{"compound": "monoclinic HfO2", "system": "defect pair of a Li interstitial defect and a La dopant on a Hf site, charge +2, spin 1, about C1 symmetry, nucleus: O with 1 Li at 2.03 Å, 2 Hf at 2.08 to 2.30 Å, 1 O at 2.22 Å and 1 La at 2.38 Å, with the most spin", "method": "HSE06", "p-projected spin magnetization within the atom's PAW sphere [electrons]": 0.447}
{"compound": "monoclinic ZrO2", "space_group": "P21/c", "system": "Te on O's site, charge +1, spin 1/2, on the O site with 3 Zr at a mean 2.09 Å, about C1 symmetry, nucleus: O with 3 Zr at 2.05 to 2.18 Å, 3.24 Å from the atom with the most spin", "method": "HSE06", "remark": "this charge is never the stable one", "p-projected spin magnetization within the atom's PAW sphere [electrons]": 0.012}
{"compound": "tetragonal GeO2", "system": "Au dopant on a Ge site, charge 0, spin 1/2, about C2h symmetry, nucleus: O with 2 Ge at 1.82 to 1.84 Å and 1 Au at 2.10 Å, 2.1 Å from the atom with the most spin, mean of 2 alike", "method": "HSE06", "p-projected spin magnetization within the atom's PAW sphere [electrons]": 0.171}
{"compound": "w-AlN", "system": "defect pair of a H interstitial defect and a Zr dopant on an Al site, charge +1, spin 1/2, about Cs symmetry, nucleus: N with 3 Al at 1.90 to 1.92 Å and 1 Zr at 2.09 Å, 2.19 Å from the atom with the most spin", "method": "HSE06", "remark": "this charge is never the stable one", "p-projected spin magnetization within the atom's PAW sphere [electrons]": 0.036}
{"compound": "wurtzite GaN", "space_group": "P63mc", "system": "defect pair of a vacancy on the Ga sublattice and a Be dopant on a Ga site, charge -1, spin 3/2, about C1 symmetry, nucleus: N with 3 Ga at 1.92 to 1.93 Å, 3.62 Å from the atom with the most spin, mean of 2 alike", "method": "HSE06", "p-projected spin magnetization within the atom's PAW sphere [electrons]": 0.525}
{"compound": "α-Al2O3", "space_group": "R-3c", "system": "Au dopant on an Al site, charge 0, spin 1, about C3 symmetry, nucleus: O with 3 Al at 1.84 to 2.00 Å and 1 Au at 2.16 Å, 2.16 Å from the atom with the most spin, mean of 3 alike", "method": "HSE06", "p-projected spin magnetization within the atom's PAW sphere [electrons]": 0.147}
{"compound": "beta-Ga2O3", "system": "defect pair of a Mg dopant on a Ga site and an Al dopant on a Ga site, charge +1, spin 1, on the Ga site with 6 O at a mean 2.00 Å and the Ga site with 6 O at a mean 2.00 Å, about C1 symmetry, nucleus: O with 2 Ga at 1.92 to 2.11 Å and 1 Mg at 2.14 Å, with the most spin", "method": "HSE06", "p-projected spin magnetization within the atom's PAW sphere [electrons]": 0.699}
{"compound": "cubic Y2O3", "system": "defect pair of a N dopant on an O site and a Hf dopant on an Y site, charge +1, spin 1/2, on the Y site with 6 O at a mean 2.28 Å, about C1 symmetry, nucleus: O with 1 Hf at 2.11 Å and 3 Y at 2.36 to 2.38 Å, 2.77 Å from the atom with the most spin", "method": "HSE06", "p-projected spin magnetization within the atom's PAW sphere [electrons]": 0.042}
{"compound": "quartz (SiO2)", "space_group": "P3221", "system": "defect pair of a Li interstitial defect and a Mg dopant on a Si site, charge 0, spin 1/2, about C1 symmetry, nucleus: O with 2 Si at 1.60 to 1.63 Å, 2.53 Å from the atom with the most spin", "method": "HSE06", "p-projected spin magnetization within the atom's PAW sphere [electrons]": 0.046}
{"compound": "hexagonal BN", "system": "Al dopant on a B site, at the measured lattice, charge -1, spin 1/2, about Cs symmetry, nucleus: N with 2 B at 1.41 Å and 1 Al at 1.79 Å, 3.34 Å from the atom with the most spin", "method": "HSE06", "remark": "this charge is never the stable one", "p-projected spin magnetization within the atom's PAW sphere [electrons]": 0.030}